Computed values

Within derived from Berry phases under strain for piezoelectricity (r2SCAN+rVV10, with PBEsol+U's ε∞), trigonal Cd2MnTe3 in P3m1, trigonal is found to have a clamped-film sensing figure of merit of 1.2 GV/m.